Simulation summary

| Compound | Space group | System | Theory | Average volume per atom [Å^3/atom] |
|---|---|---|---|---|
| ScInAl₂N₄ | #12 | +1.6% equibiaxial strain in (100) | PET-OMat-S (machine-learned potential) | 10.6 |
| Rh2PdAl | I4/mmm | - | LDA | 13.5 |
| Hf₂PtSe₆ | #164 | - | r2SCAN+D3(BJ) | 24.0 |
| InGaScP3 | P63mc | - | GAM | 24.5 |
| ZnN₆ | #5 | - | r2SCAN+rVV10 | 13.5 |
| KScCdF₆ | #149 | - | mBEEF | 17.5 |
| AlGa₃SnAs₂Se | #8 | - | HSE06 | 25.0 |
| MgTiIrPt | #119 | - | MACE-MPA-0 (machine-learned potential) | 15.2 |
| NaHS | #11 | - | PBEsol | 16.6 |
| GaAl4P5 | I-4 | - | GFN1-xTB (tight binding) | 21.6 |
| Ca₃SnGe₂Te₆ | #1 | - | optB88-vdW | 32.2 |
| Rb₂NaInI₄ | #10 | - | vdW-DF2 | 47.1 |